Relaxed structures from a DFT study of these cases, among others:
- the reaction CdI* + F* + HI(g) → CdI2* + HF(g) at a top Cd atom (originally bonded to 7 F) on CdF2(111)
- the reaction CdI2* → Cd vacancy + CdI2(g) at a top Cd atom (originally bonded to 7 F) on CdF2(111)
- the reaction Cd* + 2 F* → Cd vacancy + CdF2(g) at a top Cd atom (originally bonded to 7 F) on CdF2(111)
- the reaction Cd* + 2 F* + 2 HI(g) → Cd vacancy + CdI2(g) + 2 HF(g) at a top Cd atom (originally bonded to 7 F) on CdF2(111)
- the etch reaction CdF2(s) + 2 HI(g) → CdI2(g) + 2 HF(g) of bulk CdF2 (Fm-3m)
- the reaction CdI* + F* + SiI4(g) → CdI2* + SiFI3(g) at a top Cd atom (originally bonded to 7 F) on CdF2(111)
- the reaction Cd* + 2 F* + 2 SiI4(g) → Cd vacancy + CdI2(g) + 2 SiFI3(g) at a top Cd atom (originally bonded to 7 F) on CdF2(111)
- a top Cd atom (originally bonded to 7 F) carrying 1 I (the surface has 1 F fewer) on CdF2(111)

They can include metastable forms and reference structures, such as a clean host or a free molecule. Learned potentials proposed many of the starting structures, and made any amorphous part.

A slab (Cd36F70I2), relaxed in r2SCAN+rVV10 with the first 24 atoms held:
108
Lattice="13.1402 0 0 6.5701 11.3798 0 0 0 27.5" pbc="T T F"
F 0 -0.001 6.001
F 6.57 0 6.001
F 3.285 1.897 6.001
F 9.856 1.896 6
F 6.569 3.794 6.001
F 13.14 3.795 6.001
F 3.284 5.689 6.001
F 9.854 5.689 6.001
F 6.571 7.588 6.001
F 13.14 7.586 6.001
F 9.855 9.484 6
F 16.425 9.484 6.001
Cd 2.191 0 6.79
Cd 8.761 0 6.79
Cd 5.476 1.897 6.79
Cd 12.045 1.897 6.79
Cd 2.19 3.793 6.79
Cd 8.761 3.793 6.791
Cd 5.476 5.689 6.791
Cd 12.046 5.69 6.79
Cd 8.76 7.586 6.79
Cd 15.331 7.586 6.79
Cd 5.476 9.483 6.79
Cd 12.046 9.483 6.789
F 10.955 0.008 7.563
F 1.1 1.904 7.569
F 7.666 1.895 7.56
F 4.373 3.79 7.573
F 10.947 3.795 7.564
F 7.661 5.69 7.56
F 14.243 5.69 7.582
F 10.946 7.584 7.563
F 17.513 7.59 7.571
F 7.667 9.485 7.561
F 14.241 9.475 7.569
F 10.955 11.372 7.563
F 2.193 0.009 9.11
F 5.474 1.891 9.111
F 12.064 1.917 9.116
F 8.746 3.796 9.111
F 15.326 3.8 9.142
F 5.459 5.69 9.111
F 12.06 5.69 9.114
F 8.747 7.584 9.112
F 15.327 7.579 9.142
F 12.064 9.462 9.115
F 18.615 9.488 9.11
F 15.332 11.371 9.11
Cd 10.958 0.011 9.875
Cd 1.103 1.909 9.907
Cd 7.664 1.894 9.876
Cd 4.371 3.789 9.905
Cd 10.949 3.801 9.881
Cd 7.651 5.69 9.88
Cd 14.245 5.69 9.94
Cd 10.949 7.578 9.881
Cd 17.512 7.591 9.904
Cd 7.664 9.486 9.876
Cd 14.243 9.47 9.906
Cd 10.958 11.369 9.876
F 9.863 1.9 10.639
F 9.855 5.69 10.647
F 9.863 9.479 10.639
F 0.007 0.013 10.661
F 3.302 1.882 10.683
F 6.541 3.796 10.665
F 13.13 3.821 10.717
F 3.304 5.69 10.717
F 6.541 7.584 10.665
F 13.13 7.558 10.717
F 16.443 9.497 10.683
F 13.147 11.366 10.66
F 10.964 0.029 12.192
F 1.114 1.923 12.219
F 7.673 1.911 12.166
F 10.911 3.794 12.205
F 7.665 5.69 12.18
F 10.911 7.585 12.205
F 7.674 9.469 12.167
F 14.255 9.457 12.219
F 10.963 11.351 12.193
F 4.346 3.773 12.258
F 14.3 5.69 12.309
F 17.487 7.606 12.258
Cd 0.025 0.024 12.982
Cd 3.345 1.779 13.015
Cd 9.834 1.92 12.979
Cd 6.576 3.776 12.986
Cd 13.042 3.794 13.033
Cd 9.803 5.69 12.986
Cd 6.576 7.604 12.986
Cd 13.043 7.585 13.033
Cd 9.834 9.459 12.98
Cd 16.486 9.601 13.014
Cd 13.165 11.356 12.982
Cd 3.38 5.69 13.06
F 8.75 0.08 13.77
F 5.552 1.852 13.765
F 11.996 1.874 13.77
F 8.733 3.799 13.788
F 5.564 5.69 13.777
F 11.948 5.69 13.773
F 8.734 7.58 13.788
F 5.552 9.528 13.764
F 11.997 9.506 13.77
F 8.75 11.299 13.77
I 2.167 3.617 14.895
I 15.307 7.763 14.894

A molecule (CdI2), relaxed in r2SCAN+rVV10:
3
CdI2
Cd 0 0 -0.001
I -1.101 -2.304 -0.342
I 1.101 2.304 0.343
